Within r2SCAN ΔSCF on r2SCAN+rVV10 geometries, a C atom (bonded to H and 2 C, and to Ga of the surface) of intact adsorbed hexafluoroacetylacetone (enol) on GaN(101̄0) (clean surface) (surface concentration Γ = 1.01 nm⁻²) (remark: its lab check passed, but had no case like this; at best metastable, as a reacted form is lower) is found to have a C 1s binding energy (referenced to the vacuum level of the adsorbate-free surface, calibrated to one measured line) of 289.63 eV.
Within PBEsol ΔSCF on r2SCAN+rVV10 geometries, a C atom (in CH3Ga; bonded to 3 H and Ga) of reacted GaMe3 (split into CH3Ga (on Pd) and 2 × CH3 (on Pd)) on clean Pd(111) (surface concentration Γ = 0.95 nm⁻²) (remark: its lab check passed, but had no case like this; other products may be lower) is found to have a C 1s binding energy (referenced to the Fermi level, calibrated to one measured line) of 283.62 eV.
Within PBEsol ΔSCF on r2SCAN+rVV10 geometries, a C atom (bonded to 3 H and N; C-N 1.46 Å; one of 7 alike) of intact adsorbed Ti(NMe2)4 on bare monoclinic-phase ZrO₂ (1̄11) substrate (surface concentration Γ = 0.75 nm⁻²) (remark: its lab check passed, but had no case like this) is found to have a C 1s binding energy (referenced to the vacuum level of the adsorbate-free surface, calibrated to one measured line) of 290.27 eV.
Within PBEsol ΔSCF on r2SCAN+rVV10 geometries, a C atom (in C7H12HfNO; bonded to 3 H and N; one of 2 alike) of the adsorbed product of the step O-Hf(C5H5)(NMe2)2* + H2O → O-Hf(C5H5)(NMe2)(OH)* + HNMe2 (earlier: HfCp(NMe2)3 binds at O-H and loses NMe2 as HNMe2) on La₂O₃(0001) (hexagonal, hydroxylated, 10.0 OH/nm²) (surface concentration Γ = 0.83 nm⁻²) (remark: its lab check passed, but had no case like this; one of several forms of this termination; the surface is metastable, as it has a lower form; the product may have lower forms; a little less sure, as it converged slowly) is found to have a C 1s binding energy (referenced to the vacuum level of the adsorbate-free surface, calibrated to one measured line) of 289.19 eV.
A C atom (in C9H21O3Ti; bonded to 3 H and C; one of 6 alike) of the adsorbed product of the step O-SiMe3* + Ti(OiPr)4 → O-Ti(OiPr)3* + SiMe3(OiPr) (earlier: SiMe3(NMe2) binds at O-H and loses NMe2 as HNMe2) on OH-terminated α-cristobalite SiO₂(101) bearing 4.9 single Si–OH groups per square nanometer (surface concentration Γ = 0.61 nm⁻²) was studied in PBEsol ΔSCF on r2SCAN+rVV10 geometries (remark: its lab check passed, but had no case like this; the product may have lower forms), where its C 1s binding energy (referenced to the vacuum level of the adsorbate-free surface, calibrated to one measured line) equals 290.22 eV.
Within PBEsol ΔSCF on r2SCAN+rVV10 geometries, a C atom (bonded to 3 H and Al; one of 2 alike) of intact adsorbed AlMe2Cl on Si(100)-(2×1), with one F on each dimer atom (coverage 0.85 per nm²) (remark: its lab check passed, but had no case like this; at best metastable, as a reacted form is lower) is found to have a C 1s binding energy (referenced to the vacuum level of the adsorbate-free surface, calibrated to one measured line) of 289.14 eV.
Within r2SCAN ΔSCF on r2SCAN+rVV10 geometries, a C atom (in C14H18Ru; bonded to 3 C) of reacted Ru(EtCp)2 (rearranged) on bare Ru(0001) (coverage 0.99 per nm²) (remark: its lab check passed, but had no case like this; other products may be lower) is found to have a C 1s binding energy (referenced to the Fermi level, calibrated to one measured line) of 284.11 eV.
Within HSE06 ΔSCF on r2SCAN+rVV10 geometries, a C atom (bonded to 3 H and Hf) of intact adsorbed Hf(MeCp)2Me(OMe) on amorphous Al₂O₃ with 7.2 OH groups/nm² (surface concentration Γ = 0.45 nm⁻²) (remark: its lab check passed, but had no case like this; one small patch, and a learned potential made the glass; the surface is metastable, as it has a lower form; a bond of the surface opens) is found to have a C 1s binding energy (referenced to the vacuum level of the adsorbate-free surface, calibrated to one measured line) of 287.75 eV.
A C atom (bonded to 3 H and Al, and to Si of the surface) of intact adsorbed AlMe2(OiPr) on bare β-Si₃N₄ (0001) surface (surface concentration Γ = 0.67 nm⁻²) was studied in PBEsol ΔSCF on r2SCAN+rVV10 geometries (remark: its lab check passed, but had no case like this; the surface is metastable, as it has a lower form; at best metastable, as a reacted form is lower), where its C 1s binding energy (referenced to the vacuum level of the adsorbate-free surface, calibrated to one measured line) equals 291.15 eV.
Within r2SCAN ΔSCF on r2SCAN+rVV10 geometries, a C atom (bonded to 3 H and N; one of 4 alike) of intact adsorbed SiH2(NMe2)2 on hydroxylated monoclinic HfO₂(1̄11) surface (2.3 terminal OH/nm², 2.3 bridging OH/nm²) (surface concentration Γ = 0.76 nm⁻²) (remark: its lab check passed, but had no case like this; a bond of the surface opens) is found to have a C 1s binding energy (referenced to the vacuum level of the adsorbate-free surface, calibrated to one measured line) of 290.46 eV.
A C atom (in C5HF6O2; bonded to 3 F and C; C-F 1.33 to 1.37 Å, C-C 1.54 Å) of reacted hexafluoroacetylacetone (enol) (split into C5HF6O2 (on In) and H (on O)) on hydroxylated cubic bixbyite In₂O₃(111) (3.4 bridging OH/nm²) (surface concentration Γ = 0.56 nm⁻²) was studied in PBEsol ΔSCF on r2SCAN+rVV10 geometries (remark: its lab check passed, but had no case like this; other products may be lower; less sure, as electrons probably drifted into a level that the hole pulls down), where its C 1s binding energy (referenced to the vacuum level of the adsorbate-free surface, calibrated to one measured line) equals 296.73 eV.
A C atom (in C2H5Zn; bonded to 2 H, C and Zn) of the adsorbed product of the step N-H* + ZnEt2 → N-ZnEt* + C2H6 on AlN(10-10), with one NH2 on each top Al and one H on each top N (coverage 1.08 per nm²) was studied in r2SCAN ΔSCF on r2SCAN+rVV10 geometries (remark: its lab check passed, but had no case like this; the product may have lower forms), where its C 1s binding energy (referenced to the vacuum level of the adsorbate-free surface, calibrated to one measured line) equals 288.02 eV.
Within r2SCAN ΔSCF on r2SCAN+rVV10 geometries, a C atom (bonded to O and Cr; one of 3 alike) of intact adsorbed Cr(CO)6 on bare Mo(110) (coverage 0.89 per nm²) (remark: its lab check passed, but had no case like this) is found to have a C 1s binding energy (referenced to the Fermi level, calibrated to one measured line) of 286.11 eV.
Within r2SCAN ΔSCF on r2SCAN+rVV10 geometries, a C atom (in C2H5O; bonded to 2 H, O and C) of the adsorbed product of the step OH* + EtOH → OEt* + H2O on hydroxylated w-ZnO(0001) with a bridging OH coverage of 5.6 nm⁻² (surface concentration Γ = 0.92 nm⁻²) (remark: the slab has an unscreened polarization field; the slab's own field lowers the top's lines by roughly 0.2 eV against the substrate's; the product may have lower forms) is found to have a C 1s binding energy (referenced to the vacuum level of the adsorbate-free surface, calibrated to one measured line) of 289.90 eV.